Computed values

With r2SCAN, we obtain for TiTe5 (Cmmm, no. 65) a spin polarization near the Fermi level of 46.25 % and a maximum atom-resolved spin moment of 1.026 μ_B.
Calculations on Hf4AgIn3 (I4/mmm, no. 139) with LDA yield an electronic density of states near the Fermi level (within about 0.2 eV) of 0.784 states/eV per atom.